DFT results

Task: estimate the HSE06 hybrid DFT result for a film, in (101̄0) orientation, of calcium gold antimonide (CaAuSb) (around 8 Å in thickness) (remark: doubtful: this k-mesh is coarse for a metal).
Answer: electron affinity χ 3.91 eV

Task: estimate the GGA-PBEsol result for a (010)-oriented gadolinium pyrosilicate surface (P2₁/c) (film thickness 5.5 Å).
Answer: electron affinity χ 3.30 eV

Task: estimate the HSE06 hybrid DFT result for a (100)-oriented potassium manganese fluoride surface (P2₁/m) (film thickness 8.8 Å) (remark: not the ground state).
Answer: electron affinity χ 1.83 eV

Q: What does HSE06 hybrid DFT give for the (100) facet of magnesium zinc oxide (MgZn₅O₆) (C2/m) (film thickness 12.8 Å)?
A: The electron affinity χ is 3.17 eV.

Task: estimate the r2SCAN+D3(BJ)-ATM result for the (100) facet of magnesium cadmium zinc sulfide (Mg₂CdZn₂S₅) (I4̄m2) (film thickness 7.8 Å).
Answer: electron affinity χ 3.45 eV

Q: What does DFT-LDA give for the (010) facet of cesium barium iodide (Cs₂BaI₄) (C2/m) (film thickness 10.1 Å)?
A: The electron affinity χ is 2.54 eV.

Q: What does GGA-PBEsol give for the (100) surface of Rb2PBr5 (I4mm) (7.7 Å film)?
A: The electron affinity χ is 3.19 eV.

Q: What does HSE06 hybrid DFT give for a (112̄0)-oriented In₄GaAs₃Sb₂ surface (R3m) (film thickness 8.7 Å)?
A: The electron affinity χ is 3.79 eV.

Task: estimate the HSE06 hybrid DFT result for the (112̄0) facet of francium zinc arsenide (FrZnAs) (P6̄m2) (film thickness 8.5 Å).
Answer: electron affinity χ 1.98 eV

Task: estimate the SCAN+rVV10 result for the (010) facet of magnesium yttrium telluride (MgY₂Te₄) (C2/m) (film thickness 6.4 Å).
Answer: electron affinity χ 3.70 eV

Task: estimate the HISS result for the (010) facet of radium strontium cadmium antimonide (RaSrCdSb₂) (Cmc2₁) (film thickness 9.4 Å).
Answer: electron affinity χ 1.70 eV

Task: estimate the HSE06 hybrid DFT result for a (100)-oriented ordered GaP₀.₆Sb₀.₄ surface (Imm2) (film thickness 8.1 Å).
Answer: electron affinity χ 3.80 eV

Q: What does HISS give for the (11-20) surface of GaAlBi2 (R3m) (11.2 Å film)?
A: The electron affinity χ is 4.00 eV.

Q: What does HISS give for a (001)-oriented cubic NaO₃Cl surface (film thickness 9.9 Å)?
A: The electron affinity χ is 0.62 eV.

Task: estimate the r2SCAN+rVV10 result for a (100)-oriented calcium metagermanate perovskite surface (Pnma) (film thickness 8.0 Å).
Answer: electron affinity χ 4.11 eV

Q: What does GAM give for a 2D sheet of hafnium zirconium tin sulfide (Hf₂ZrSn₂S₁₀) (Cm) (2L)?
A: The electron affinity χ is 5.61 eV.

Task: estimate the r2SCAN+D3(BJ) result for a 2D sheet of antimony trisulfide (P2₁/m) (1-layer-thick film).
Answer: electron affinity χ 3.92 eV

Task: estimate the r2SCAN+SOC result for the (001) facet of calcium bismuth fluoride (Ca₂BiF) (P2₁/c) (film thickness 3.4 Å).
Answer: electron affinity χ 2.49 eV

Q: What does GGA-PBEsol give for a (001) film of MgCd4O5 (about 9 Å thick, with Zn for the outermost Cd)?
A: The electron affinity χ is 5.13 eV.

Task: estimate the HSE06 hybrid DFT result for the (100) facet of beryllium zinc tin arsenide (BeZnSn₂As₄) (I4̄) (film thickness 11.4 Å).
Answer: electron affinity χ 3.82 eV

Task: estimate the GGA-PBEsol result for a (112̄0)-oriented In₅NP₄ surface (R3m) (film thickness 4.0 Å).
Answer: electron affinity χ 3.80 eV

Task: estimate the r2SCAN meta-GGA result for the (001) surface of Sr2CuP2O8 (C2/m) (6.3 Å film) (remark: not the ground state).
Answer: electron affinity χ 4.49 eV

Q: What does HSE06 hybrid DFT give for a (110)-oriented indium sulfide surface (Imm2) (film thickness 11.2 Å)?
A: The electron affinity χ is 4.44 eV.

Task: estimate the HSEsol result for a 2D sheet of ordered PtS₀.₅Se₁.₅ (Cm) (1-layer-thick film) (remark: doubtful: this k-mesh is coarse for a metal).
Answer: electron affinity χ 4.45 eV